Simulation summary

gas-phase reaction SnCl3(NEtMe) → SnHCl3 + MeN=CHMe | PBE0-D3(BJ) (remark: not checked against measurements) | activation enthalpy at 298 K (one step): 211.8 kJ/mol | activation entropy at 298 K and 1 bar (one step): -3 J/(mol K)
gas-phase reaction MoI4 + SiH4 → MoHI3 + SiH3I | ωB97M-V//PBE0-D3(BJ) (remark: not checked against measurements; oxidative addition wasn't searched) | activation enthalpy at 298 K (one step, from separated reactants): 85.1 kJ/mol | Gibbs energy of activation at 298 K and 1 bar (one step, from separated reactants): 126 kJ/mol | Gibbs energy of activation at 500 K and 1 bar (one step, from separated reactants): 154 kJ/mol | Gibbs energy of activation at 700 K and 1 bar (one step, from separated reactants): 182 kJ/mol
the gas-phase oxidative addition Mo(CO)5 + CH3CH2I → Mo(C2H5)I(CO)5 | PW6B95-D3(BJ)//ωB97X-D3(BJ) (remark: the same calculation in ωB97M-V missed its lab check on activation energies; backside and radical paths weren't searched) | activation enthalpy at 298 K (from separated reactants, singlet path): 50.6 kJ/mol
the gas-phase reaction Al(CH3)3 + Si(NH2)(OSiH3)3 → Al(NHSi(OSiH3)3)(CH3)2 + CH4, second reactant: a molecular model of an amino group on oxide; surface modeled: silicon oxynitride | r²SCAN-D4//ωB97X-D3(BJ) (remark: not checked against measurements) | activation enthalpy at 298 K (from separated reactants, singlet path): -14.1 kJ/mol